a CoNiCu(110) slab (Imm2, orthorhombic) (10.1 Å thick film) was studied in optB88-vdW, where its net magnetization equals 0.8 μ_B/atom. The (001) surface of VO2(B) (C2/m) (6.2 Å film) was studied in r²SCAN+D3(BJ)-ATM, where its net magnetization equals 0.3 μ_B/atom. FeB-type manganese monoboride (Pnma, orthorhombic) was studied in DFT-PBE, where its net magnetization equals 0.9 μ_B/atom. As measured, it has a saturation moment per atom of 0.96 μB (extrapolated to 0 K). Within DFT (LDA), L12 Ni3Fe (Pm-3m) is found to have a net magnetization of 1.2 μ_B/atom. Experimentally, Ni3Fe (Pm-3m) has a saturation moment per atom of 1.22 μB (single crystal, 300 K, atomically ordered, volume magnetization). Within r²SCAN+rVV10, a NiFe(11-20) slab (P-6m2, hexagonal) (4.9 Å thick film) is found to have a net magnetization of 1.9 μ_B/atom. Within DFT-PBEsol, a Cr3S4(001) slab (C2/m, monoclinic) (15.5 Å thick film) (remark: not the ground state) is found to have a net magnetization of 1.1 μ_B/atom. La2NiO4 (Fmmm) was studied in DFT-r2SCAN, where its net magnetization equals 0.2 μ_B/atom. Within DFT-PBEsol, CoSnO3 (R32) is found to have a net magnetization of 0.6 μ_B/atom. Within PBEsol+U, M'-dysprosium tantalate (remark: not the ground state) is found to have a net magnetization of 0.8 μ_B/atom. Within DFT-r2SCAN, HfTiNbVO8 (Pm, monoclinic) is found to have a net magnetization of 0.2 μ_B/atom. Within optB88-vdW, Hf2MoWFe8 (P3m1) (remark: doubtful) is found to have a net magnetization of 0.2 μ_B/atom. A 2D sheet of VCrBr5Cl was studied in DFT-HSE06, where its net magnetization equals 0.6 μ_B/atom. Within DFT (LDA), a manganese bismuth(11-20) slab (P6_3/mmc, hexagonal) (8.4 Å thick film) is found to have a net magnetization of 1.7 μ_B/atom. a TiVO4(100) slab (P-42_1m, tetragonal) (9.1 Å thick film) was studied in DFT-PBEsol, where its net magnetization equals 0.2 μ_B/atom. a CrAu4(110) slab (I4/m, tetragonal) (4.6 Å thick film) was studied in DFT-PBE, where its net magnetization equals 0.8 μ_B/atom. Within rSCAN, wurtzstannite Cu2MnGeS4 is found to have a net magnetization of 0.6 μ_B/atom. A (001) film of FeCo3 (about 8 Å thick ({111} on the underlying cubic axes), with Cu for the outermost Fe) was studied in DFT-PBE, where its net magnetization equals 1.2 μ_B/atom. V2NbWO8 (Imm2) was studied in DFT-r2SCAN, where its net magnetization equals 0.4 μ_B/atom. Within vdW-DF-cx, a 2D sheet of O1-cobalt dioxide (P-3m1, trigonal) (number of layers: 2) is found to have a net magnetization of 0.2 μ_B/atom. ScBi2FeO6 (R3) was studied in PBE+U (remark: not the ground state), where its net magnetization equals 0.5 μ_B/atom. Within DFT-PBEsol, MnCoSi (Pnma) is found to have a net magnetization of 1.1 μ_B/atom. MgMn6Sn3Ge3 (P-6m2, hexagonal) was studied in DFT-PBEsol, where its net magnetization equals 1.0 μ_B/atom. Within RPBE, the (11-20) surface of CoAg (P-6m2) (4.1 Å film) is found to have a net magnetization of 0.9 μ_B/atom. an iron monoboride(001) slab (Cmcm, orthorhombic) (10.3 Å thick film) was studied in DFT-r2SCAN, where its net magnetization equals 1.0 μ_B/atom.